With DFT (PBEsol), we obtain for Cu2F4O2Ru in #12 (lattice fixed to that of RuAg2O2F4) an onset of the high-absorption region (α ≥ 10/μm) of 0.784 eV, a reflectivity at 589 nm of 81.35 %, an optical constant n at 589 nm of 0.202, an Im(ñ) at 589 nm of 1.701, an optical constant n at 193 nm of 1.635 and an Im(ñ) at 193 nm of 0.492.

Calculations on the calcium palladium gallium germanide Ca3PdGa3Ge2 in #189 (under biaxial strain of +1% in the (0001) plane) with vdW-DF-cx yield a density of states N(E) averaged over approximately EF ± 0.2 eV of 0.317 states/eV per atom.